Calculated properties

Within DFT (r2SCAN), C₂Cr₃Ga₂Ti [No. 156] is found to have a 4p orbital population per Ga atom (occupied states) of 2.2, an occupied Ga 4p band centre relative to E_F of -3.21 eV, a 2p orbital population per C atom (occupied states) of 3.3 and an occupied C 2p band centre relative to E_F of -4.40 eV.

Within DFT (r2SCAN), Sc₆Se₃Sn [No. 11] is found to have a 3d orbital population per Sc atom (occupied states) of 2.0, an occupied Sc 3d band centre relative to E_F of -1.92 eV, a 5s orbital population per Sn atom (occupied states) of 1.4, an occupied Sn 5s band centre relative to E_F of -7.84 eV, a 5p orbital population per Sn atom (occupied states) of 3.4 and an occupied Sn 5p band centre relative to E_F of -2.36 eV.

Within DFT (r2SCAN), IrRu₂ [No. 12] is found to have a 4d orbital population per Ru atom (occupied states) of 7.1, an occupied Ru 4d band centre relative to E_F of -3.43 eV, a 5d orbital population per Ir atom (occupied states) of 7.8 and an occupied Ir 5d band centre relative to E_F of -4.10 eV.

Within r²SCAN+rVV10, AsEu₃Se₂ [No. 71] is found to have a 5d orbital population per Eu atom (occupied states) of 1.5, a 4f orbital population per Eu atom (occupied states) of 6.7, an occupied Eu 4f band centre relative to E_F of -0.28 eV, a 4s orbital population per As atom (occupied states) of 1.4, an occupied As 4s band centre relative to E_F of -9.56 eV and a 4p orbital population per As atom (occupied states) of 3.8.

Within DFT (r2SCAN), Ga₂MgN₄Sn [No. 121] is found to have a 5p orbital population per Sn atom (occupied states) of 1.2, a normalized first moment of the occupied Sn 5p projected density of states about the VBM of -3.12 eV, a 2p orbital population per N atom (occupied states) of 4.4 and a normalized first moment of the occupied N 2p projected density of states about the VBM of -2.34 eV.

Within DFT (r2SCAN), B₄C₃Ni₄Y₃ [No. 139] is found to have a 4d orbital population per Y atom (occupied states) of 1.9, an occupied Y 4d band centre relative to E_F of -3.63 eV, a 3d orbital population per Ni atom (occupied states) of 8.8, an occupied Ni 3d band centre relative to E_F of -2.54 eV, a 2p orbital population per B atom (occupied states) of 2.6 and an occupied B 2p band centre relative to E_F of -4.85 eV.

Within DFT (r2SCAN), Ir₂La₃Mg₃Pd [No. 189] is found to have a 4d orbital population per Pd atom (occupied states) of 9.5 and an occupied Pd 4d band centre relative to E_F of -3.33 eV.

Within DFT (r2SCAN), INaO₆Pb₂ [No. 14] is found to have a 2p orbital population per O atom (occupied states) of 5.0 and a normalized first moment of the occupied O 2p projected density of states about the VBM of -2.39 eV.

Within r²SCAN+rVV10, K₂PbSnTe₄ [No. 121] is found to have a 3p orbital population per K atom (occupied states) of 6.0, a normalized first moment of the occupied K 3p projected density of states about the VBM of -14.26 eV, a 6s orbital population per Pb atom (occupied states) of 2.0, a normalized first moment of the occupied Pb 6s projected density of states about the VBM of -7.85 eV, a 6p orbital population per Pb atom (occupied states) of 1.8 and a 5s orbital population per Sn atom (occupied states) of 1.4.

Within DFT (r2SCAN), Al₆PdZr₂ [No. 164] is found to have a 4d orbital population per Zr atom (occupied states) of 3.2, an occupied Zr 4d band centre relative to E_F of -2.08 eV, a 4d orbital population per Pd atom (occupied states) of 9.3, an occupied Pd 4d band centre relative to E_F of -4.48 eV, a 3p orbital population per Al atom (occupied states) of 2.2 and an occupied Al 3p band centre relative to E_F of -3.75 eV.

PtAgSn2 [P-3m1] was studied in DFT (r2SCAN), where its 5d orbital population per Pt atom (occupied states) equals 9.1, its occupied Pt 5d band centre relative to E_F equals -3.72 eV, its 4d orbital population per Ag atom (occupied states) equals 9.8, its occupied Ag 4d band centre relative to E_F equals -5.17 eV, its 5s orbital population per Sn atom (occupied states) equals 1.6 and its occupied Sn 5s band centre relative to E_F equals -7.32 eV.

Within DFT (r2SCAN), LaIrF6 [Fm-3m] is found to have a 2p orbital population per F atom (occupied states) of 5.5 and a normalized first moment of the occupied F 2p projected density of states about the VBM of -5.09 eV.

Ca₂Pd₅SbZn₂ [No. 127] was studied in DFT (r2SCAN), where its 5p orbital population per Sb atom (occupied states) equals 3.7 and its occupied Sb 5p band centre relative to E_F equals -3.65 eV.

Within r²SCAN+rVV10, C10H14Cl6Ga2S2 [C2/c] is found to have a 3p orbital population per S atom (occupied states) of 4.0, a 3p orbital population per Cl atom (occupied states) of 5.4 and a normalized first moment of the occupied Cl 3p projected density of states about the VBM of -1.90 eV.

Within DFT (r2SCAN), Al₂B₂CoFe₂ [No. 65] is found to have a 2p orbital population per B atom (occupied states) of 2.7 and an occupied B 2p band centre relative to E_F of -6.14 eV.

La3Pt4Ge6 [P21/m] was studied in DFT (r2SCAN), where its 4s orbital population per Ge atom (occupied states) equals 1.4, its occupied Ge 4s band centre relative to E_F equals -8.83 eV, its 4p orbital population per Ge atom (occupied states) equals 2.7 and its occupied Ge 4p band centre relative to E_F equals -3.37 eV.

Within r²SCAN+rVV10, CHCuN₇ [No. 19] is found to have a 3d orbital population per Cu atom (occupied states) of 9.3, a normalized first moment of the occupied Cu 3d projected density of states about the VBM of -2.37 eV, a 2p orbital population per C atom (occupied states) of 2.6, a normalized first moment of the occupied C 2p projected density of states about the VBM of -6.43 eV, a 2p orbital population per N atom (occupied states) of 3.3 and a normalized first moment of the occupied N 2p projected density of states about the VBM of -5.13 eV.

Cl₃I₄Nb₃Te [No. 156] was studied in r²SCAN+rVV10, where its 5p orbital population per I atom (occupied states) equals 5.2, its normalized first moment of the occupied I 5p projected density of states about the VBM equals -2.58 eV, its 3p orbital population per Cl atom (occupied states) equals 5.2 and its normalized first moment of the occupied Cl 3p projected density of states about the VBM equals -4.78 eV.

Within DFT (r2SCAN), Hf3MnNi12 [P4/mmm] is found to have a 5d orbital population per Hf atom (occupied states) of 3.3, an occupied Hf 5d band centre relative to E_F of -3.34 eV, a 3d orbital population per Mn atom (occupied states) of 5.6, an occupied Mn 3d band centre relative to E_F of -2.68 eV, a 3d orbital population per Ni atom (occupied states) of 8.9 and an occupied Ni 3d band centre relative to E_F of -2.12 eV.

C₁₅H₁₉NO₅ [No. 2] was studied in r²SCAN+rVV10, where its 2p orbital population per N atom (occupied states) equals 1.9 and its normalized first moment of the occupied N 2p projected density of states about the VBM equals -7.67 eV.

AgSSeY [No. 166] was studied in DFT (r2SCAN), where its 4d orbital population per Ag atom (occupied states) equals 9.9, its normalized first moment of the occupied Ag 4d projected density of states about the VBM equals -3.34 eV, its 4d orbital population per Y atom (occupied states) equals 1.7, its 4p orbital population per Se atom (occupied states) equals 4.9, its normalized first moment of the occupied Se 4p projected density of states about the VBM equals -2.42 eV and its 3p orbital population per S atom (occupied states) equals 4.7.

Within DFT (r2SCAN), Be₂F₈K₂Sr [No. 166] is found to have a 3p orbital population per K atom (occupied states) of 6.0, a normalized first moment of the occupied K 3p projected density of states about the VBM of -9.06 eV, a 2p orbital population per F atom (occupied states) of 5.7 and a normalized first moment of the occupied F 2p projected density of states about the VBM of -1.22 eV.

IrLa₃Mg₃Pd₂ [No. 189] was studied in DFT (r2SCAN), where its 5d orbital population per La atom (occupied states) equals 2.4, its occupied La 5d band centre relative to E_F equals -2.13 eV, its 4f orbital population per La atom (occupied states) equals 0.2, its occupied La 4f band centre relative to E_F equals -1.92 eV, its 5d orbital population per Ir atom (occupied states) equals 8.5 and its occupied Ir 5d band centre relative to E_F equals -2.35 eV.

Within DFT (r2SCAN), Ga₂Pd₈Sb [No. 12] is found to have a 4d orbital population per Pd atom (occupied states) of 9.3, an occupied Pd 4d band centre relative to E_F of -2.89 eV, a 4s orbital population per Ga atom (occupied states) of 1.2, an occupied Ga 4s band centre relative to E_F of -7.15 eV, a 4p orbital population per Ga atom (occupied states) of 2.0 and an occupied Ga 4p band centre relative to E_F of -3.83 eV.